Calculated properties

GGA-PBEsol gives Ti2TaVC4 in C2/m (-4.5% biaxial strain in the (001) plane, other dimensions held) (remark: doubtful) a strain energy E_s of 109.0 meV per atom.
LDA predicts that Ga2TeSe in P63mc has an average volume per atom of 26.2 Å^3/atom.
SevenNet-0 (machine-learned potential) predicts that CoNiAl2 in P4/mmm (biaxial ε_∥ = -2.4%, (110) plane) has a strain energy E_s of 5.168 meV per atom and an average in-plane stress (tensile positive) of -2.849 GPa.
PBE+D3(BJ) gives BiSb3SeTe5 in R3m (+1.5% strain applied along the [001] axis) (remark: doubtful: the gap is so narrow that the bands may be inverted) an average electron effective mass of 0.22 m_0.